Mn₂CoSn (F4̄3m, no. 216), (111) in-plane biaxial strain of -2% by GGA-PBEsol (remark: doubtful) -> computed band gap 0.00 eV
CdTlF₆ (P1̄, no. 2) by BEEF-vdW -> volume 16.9 Å³/atom
BaRhGe₃ (I4mm, no. 107) by GGA-PBEsol -> resistivity from phonons at 300 K (in the basal plane) 26.47 μΩ cm, resistivity from phonons at 300 K (along c) 21.04 μΩ cm, electron-phonon coupling constant λ 0.333, electrons' mean free path at 300 K 9.251 nm
Li₂BaSe₂ (P3̄m1, no. 164) by WC -> hole mass (harmonic mean over directions) 0.489 m_e